| formula | symmetry | theory | reflectivity for light of wavelength 450 nm [%] | reflectivity for light of wavelength 550 nm [%] | reflectivity for light of wavelength 633 nm [%] | reflectivity for light of wavelength 650 nm [%] |
|---|---|---|---|---|---|---|
| Ba2Au3Al4Sn | P-4m2 | r²SCAN | 49 | 55 | 58 | 59 |
| BaCrS$_2$ | P4/nmm, #129 | r²SCAN | 20 | 18 | 16 | 15 |
| Au$_4$Pd$_4$Pt | I4/mmm, #139 | r²SCAN | 56 | 62 | 66 | 67 |
| Sc3CBi | Cmcm | r²SCAN | 42 | 41 | 40 | 40 |
| LaNiRhSnAs | P4/nmm | r²SCAN | 47 | 50 | 52 | 52 |
| CoNb$_4$P | P4/mcc, #124 | r²SCAN | 57 | 61 | 60 | 61 |
| Nb3W2Mo3 | Immm | r²SCAN | 61 | 58 | 60 | 61 |
| Al$_6$NbZr | P4/mmm, #123 | r²SCAN | 53 | 51 | 49 | 50 |
| GaMgPt$_5$ | P4/mmm, #123 | r²SCAN | 63 | 56 | 60 | 61 |
| IrLa$_3$Sr | Imma, #74 | r²SCAN | 46 | 54 | 54 | 53 |
| LaCu2 | P6/mmm | r²SCAN | 45 | 56 | 78 | 79 |
| Ba$_2$O$_6$ScSn | Fm$\bar{3}$m, #225 | r²SCAN | 9 | 6 | 3 | 3 |
| Ru$_2$Ta$_3$ | P4/mmm, #123 | r²SCAN | 53 | 51 | 52 | 53 |
| PdPt2Ag6 | C2/m | r²SCAN | 57 | 57 | 56 | 56 |
| IrPtRhTa | Pmmm, #47 | r²SCAN | 60 | 61 | 55 | 54 |
| C$_2$TiY | P6$_3$/mmc, #194 | r²SCAN | 27 | 30 | 34 | 36 |
| 2H-NbSe2 | P63/mmc | r2SCAN+rVV10 | 38 | 34 | 31 | 31 |
| quadruple perovskite Cu$_3$Mn$_4$O$_{12}$Sm | Im$\bar{3}$, #204 | r2SCAN+U | 28 | 22 | 22 | 23 |
| In$_8$La$_2$Pt | P4/mmm, #123 | r²SCAN | 61 | 68 | 68 | 67 |
| LaPPt | P6$_3$/mmc, #194 | r²SCAN | 35 | 36 | 36 | 37 |
| Ca$_2$HfRh$_5$Si$_2$ | P4/mbm, #127 | r²SCAN | 38 | 43 | 49 | 50 |
| AgPd | Pmmn, #59 | r²SCAN | 54 | 57 | 59 | 60 |
| IrNi$_2$ | P$\bar{3}$m1, #164 | r²SCAN | 70 | 68 | 70 | 71 |
| HfAgB | Cmcm | r²SCAN | 42 | 44 | 51 | 52 |